The (V_O–S_O) defect complex in ZnO (charge 0, atom: S with 4 Zn at 2.24 to 2.27 Å, part of the defect) was studied in DFT-r2SCAN, where its ground-state Bader charge of S equals -0.97 e. An S atom (bonded to O and 2 Cl, and to Co of the surface) of intact adsorbed SOCl2 on bare CoSi2(111), ending in a Si-Co-Si trilayer (coverage 0.91 per nm²) was studied in r2SCAN on r2SCAN+rVV10 geometries (remark: at best metastable, as a reacted form is lower), where its Bader charge on S in the ground state equals 1.42 e, its atoms-in-molecules (AIM) charge on S with the core vacancy present and its charge counted equals 0.96 e and its adsorbate Bader electron gain in the core-hole state (overstates charge transfer) equals 1.07. An S atom (in CH3O3S; bonded to 3 O and C) of the adsorbed product of the step OH* + MeSO3H → O3SMe* + H2O on (-111)-oriented monoclinic HfO2 after surface hydroxylation (2.3 × 10¹⁴ terminal and 2.3 × 10¹⁴ bridging OH groups/cm²) (adsorption density 0.76 nm⁻²) was studied in r2SCAN on r2SCAN+rVV10 geometries (remark: the product may have lower forms), where its Bader charge on S in the ground state equals 3.22 e, its atoms-in-molecules (AIM) charge on S with the core vacancy present and its charge counted equals 2.39 e and its adsorbate Bader electron gain in the core-hole state (overstates charge transfer) equals 0.16. S on N's site at the intrinsic stacking fault on (111) in GaN (F-43m) (charge +1) was studied in DFT-r2SCAN, where its QTAIM charge of S in the site adjacent to the fault plane equals -1.06 e, its nearest-neighbor distance of S on the site nearest the fault plane equals 2.251 angstrom, its Bader charge on S in the bulk-like region far from the fault equals -1.04 e and its nearest-neighbor distance of S far from the fault equals 2.249 angstrom. Within r2SCAN on r2SCAN+rVV10 geometries, an S atom (bonded to H and C, and to Cu of the surface) of intact adsorbed EtSH on clean Cu(111) surface (adsorption density 1.14 nm⁻²) is found to have a Bader charge on S in the ground state of -0.01 e, an atoms-in-molecules (AIM) charge on S with the core vacancy present and its charge counted of -0.13 e and an adsorbate Bader electron gain in the core-hole state (overstates charge transfer) of 0.61. Within r2SCAN on r2SCAN+rVV10 geometries, an S atom (in CH3O3S; bonded to 3 O and C) of reacted MeSO3H (split into CH3O3S (on Si) and H (on O)) on dried amorphous SiO2 surface with strained, exposed Si and a free OH density of 1.4 nm⁻² (adsorption density 0.69 nm⁻²) (remark: one small patch, and a learned potential made the glass; the surface is metastable, as it has a lower form; other products may be lower) is found to have a Bader charge on S in the ground state of 3.15 e, an atoms-in-molecules (AIM) charge on S with the core vacancy present and its charge counted of 2.33 e and an adsorbate Bader electron gain in the core-hole state (overstates charge transfer) of 0.09. An S atom (bonded to C, and to Si and Ni of the surface) of intact adsorbed COS on bare NiSi(010), in the setting Pnma, whose b is the shortest axis (coverage 0.89 per nm²) was studied in r2SCAN on r2SCAN+rVV10 geometries (remark: the thin slab distorts; the surface is metastable, as it has a lower form), where its Bader charge on S in the ground state equals -0.33 e, its atoms-in-molecules (AIM) charge on S with the core vacancy present and its charge counted equals -0.33 e and its adsorbate Bader electron gain in the core-hole state (overstates charge transfer) equals 0.80. An S atom (in F4S, which has no bond to the surface; bonded to 4 F) of reacted SF6 (split into F4S (with no bond to the surface) and 2 × F (on Si)) on silicon (100) surface in the 2×1 reconstruction with one hydrogen atom bonded to each dimer atom (adsorption density 0.85 nm⁻²) was studied in r2SCAN on r2SCAN+rVV10 geometries (remark: other products may be lower; less sure, as electrons probably drifted into a level that the hole pulls down; a charge-transfer final state, so the main line may lie higher), where its atoms-in-molecules (AIM) charge on S with the core vacancy present and its charge counted equals 2.04 e and its adsorbate Bader electron gain in the core-hole state (overstates charge transfer) equals 0.60. Within DFT-r2SCAN, C on S's site next to a vacancy of S in 2H-WS2 (P63/mmc) (2H polytype, at the measured lattice, charge 0, atom: S with 3 W at 2.37 to 2.42 Å, 3.2 Å from the defect) is found to have a ground-state Bader charge of S of -0.68 e and a change in S Bader charge relative to the perfect crystal of 0.01 e. Within r2SCAN on r2SCAN+rVV10 geometries, an S atom (bonded to H and C, and to Ti of the surface) of intact adsorbed MeSH on bare TiSi2 (001) substrate (C54 phase) (adsorption density 0.64 nm⁻²) (remark: the thin slab distorts; the surface is metastable, as it has a lower form) is found to have a Bader charge on S in the ground state of -0.08 e, an atoms-in-molecules (AIM) charge on S with the core vacancy present and its charge counted of -0.19 e and an adsorbate Bader electron gain in the core-hole state (overstates charge transfer) of 0.68. Within r2SCAN on r2SCAN+rVV10 geometries, an S atom (in C4H9S; bonded to C, and to 2 Ru of the surface) of reacted BuSH (split into C4H9S (on Ru) and H (on Ru)) on bare RuAl(110) (coverage 1.00 per nm²) (remark: other products may be lower) is found to have a Bader charge on S in the ground state of -0.34 e, an atoms-in-molecules (AIM) charge on S with the core vacancy present and its charge counted of -0.34 e and an adsorbate Bader electron gain in the core-hole state (overstates charge transfer) of 0.81. Within DFT-r2SCAN, the (O_S–O_S) defect complex in molybdenite (MoS2) (#194) (2H polytype, at the measured lattice, charge 0, atom: S with 3 Mo at 2.39 to 2.41 Å, 5.5 Å from the defect) is found to have a ground-state Bader charge of S of -0.63 e and a change in S Bader charge relative to the perfect crystal of 0.00 e.